{"compound": "IrMg₃Rh₂", "space_group": "No. 65", "method": "DFT (r2SCAN)", "formation energy [eV per atom]": -0.4}
{"compound": "TlZrS2Cl", "space_group": "P21/m", "method": "DFT (PBEsol)", "formation energy [eV per atom]": -1.4}
{"compound": "defect chalcopyrite Al₂HgSe₄", "space_group": "No. 82", "method": "PET-OMAD-S (machine-learned potential)", "formation energy [eV per atom]": -0.7}
{"compound": "Al₂TaW", "space_group": "No. 6", "method": "DFT (r2SCAN)", "formation energy [eV per atom]": -0.2}
{"compound": "Ag3Te2", "space_group": "P-3m1", "method": "hybrid DFT (HSE06)", "formation energy [eV per atom]": -0.1}
{"compound": "GaI₄MoO", "space_group": "No. 5", "method": "rVV10", "formation energy [eV per atom]": -1.0}
{"compound": "AlSiY", "space_group": "No. 129", "method": "DFT (PBEsol)", "formation energy [eV per atom]": -0.6}
{"compound": "Mg₂P₄SiSn", "space_group": "No. 82", "method": "rVV10", "formation energy [eV per atom]": -0.4}
{"compound": "AuS₂Sc", "space_group": "No. 166", "method": "PET-MAD-S 1.6 (machine-learned potential)", "formation energy [eV per atom]": -1.4}
{"compound": "CaSc2Pt3", "space_group": "P4/mmm", "method": "DFT (r2SCAN)", "formation energy [eV per atom]": -1.2}
{"compound": "Co₂CuTi₃", "space_group": "No. 164", "method": "DFT-LDA", "remark": "doubtful: it includes the strain energy of another functional's geometry", "formation energy [eV per atom]": -0.3}
{"compound": "AsBa₃ISe₂Sr", "space_group": "No. 6", "method": "DFT (r2SCAN)", "formation energy [eV per atom]": -2.0}
{"compound": "MgCd4S3Te2", "space_group": "I-4m2", "method": "WC", "remark": "doubtful: it includes the strain energy of another functional's geometry", "formation energy [eV per atom]": -0.6}
{"compound": "TaGeAs", "space_group": "I4mm", "method": "PET-OMat-S (machine-learned potential)", "formation energy [eV per atom]": -0.2}
{"compound": "Ag₃GaSr", "space_group": "No. 107", "method": "hybrid DFT (HSE06)", "formation energy [eV per atom]": -0.2}
{"compound": "GaInS₂Te₂Zn", "space_group": "No. 1", "method": "AM05", "remark": "doubtful: it includes the strain energy of another functional's geometry", "formation energy [eV per atom]": -0.5}
{"compound": "KLuO2", "space_group": "P63/mmc", "method": "DFT (PBEsol)", "formation energy [eV per atom]": -2.8}
{"compound": "Hg₆S₃SeTe₂", "space_group": "No. 12", "method": "PET-OMat-S (machine-learned potential)", "formation energy [eV per atom]": 0.0}
{"compound": "Ni₂Si₂TaTi", "space_group": "No. 38", "method": "TM", "formation energy [eV per atom]": -0.5}
{"compound": "BaCuGaSi₂", "space_group": "No. 119", "method": "DFT (r2SCAN)", "formation energy [eV per atom]": -0.3}
{"compound": "AgAu₂CuIn₂", "space_group": "No. 5", "method": "DFT-LDA", "remark": "doubtful: it includes the strain energy of another functional's geometry", "formation energy [eV per atom]": -0.1}
{"compound": "Ag₃K₃Sb₂", "space_group": "No. 166", "method": "OFR2", "formation energy [eV per atom]": -0.4}
{"compound": "Al₆PSb₅", "space_group": "No. 25", "method": "DFT-LDA", "remark": "doubtful: it includes the strain energy of another functional's geometry", "formation energy [eV per atom]": -0.2}
{"compound": "Al₃BaCu", "space_group": "No. 107", "method": "PBEsol+D3", "remark": "doubtful: it includes the strain energy of another functional's geometry", "formation energy [eV per atom]": -0.2}